First-principles data

Compound & Symmetry & Case & Functional & Enthalpy difference with respect to the B1 phase [meV per atom] \\
\hline
GeSe & No. 216 & at 2 GPa & RPA@r2SCAN & 464.8 \\